Calculated properties

barium tritelluride [P-42_1m], hole transport | r2SCAN with spin–orbit coupling (remark: The undoped crystal's own electrons and holes change the coefficient by 10 μV/K or more up to 10¹⁹ per cm³ at 900 K, and the second set's often at heavier doping and lower temperature too. Those values hang on the gap, and on giving electrons and holes the same relaxation time. r2SCAN usually makes a gap too narrow. HSE06 gives these bands a gap of 1.38 eV) | Seebeck coefficient at 300 K (doping 1e+18 per cm³) 672 μV/K | Seebeck coefficient at 300 K (doping 1e+19 per cm³) 474 μV/K | Seebeck coefficient at 300 K (doping 1e+20 per cm³) 284 μV/K | Seebeck coefficient at 300 K (doping 1e+21 per cm³) 117 μV/K
zircon-type ZrSiO4, CB electrons | r2SCAN with spin–orbit coupling | Seebeck coefficient at 300 K (doping 1e+18 per cm³) -783 μV/K | Seebeck coefficient at 300 K (doping 1e+19 per cm³) -584 μV/K | Seebeck coefficient at 300 K (doping 1e+20 per cm³) -386 μV/K | Seebeck coefficient at 300 K (doping 1e+21 per cm³) -191 μV/K